tetragonal F8 Na3 Pa1 (space group I4/mmm, tetragonal), neutral Pa interstitial (Paᵢ), calculated in a cell of 24 atoms by DFT-PBEsol → largest displacement magnitude among host-lattice atoms 0.647 Å
monoclinic As2 S1 Te2(010) (space group C2/m, monoclinic), t_film = 5.8 Å by PET-OMat-S+D3(BJ) (machine-learned potential) → surface energy σ 0.5 J/m²
monoclinic Ge5 N8 Si1 (space group Pm, monoclinic), neutral N vacancy (V_N) (site 6 of 8), calculated in a cell of 28 atoms by DFT-PBE → calculated maximum bandgap in the neighbourhood of the Fermi energy 1.078 eV, calculated occupied-unoccupied gap 0.000 eV
RbNiFeAs2 (space group I-4m2), (100) surface, 7.6 Å film by DFT-PBE (remark: doubtful) → surface energy σ 0.8 J/m²
tetragonal Ba1 O3 Zr1(100) (space group I4/mcm, tetragonal), t_film = 11.9 Å by DFT (r2SCAN) → IP 6.2 eV
orthorhombic As1 O4 P1 (space group Pnma, orthorhombic), substitutional vanadium on the P site, site fraction 1/8 by PBE+D3(BJ) → substitution energy E_sub -0.2 eV
tetragonal Al2 Ni1 Ta1(100) (space group I4̄m2, tetragonal), t_film = 5.6 Å by DFT-PBE → electronic density of states near the Fermi level (within about 0.2 eV) 0.705 states/eV per atom
rhombohedral Ga1 In1 S3(112̄0) (space group R3c, rhombohedral), t_film = 6.4 Å by DFT-PBEsol → surface energy σ 0.4 J/m²